PdAu2In3 intermetallic (R3m, No. 160) (under an applied pressure of 4 GPa) was studied in DFT (PBE), where its length of lattice vector a equals 4.526 Å, its unit-cell edge length c equals 22.25 Å, its ρ equals 10.66 g/cm3 and its average nearest-neighbour interatomic distance equals 2.723 Å.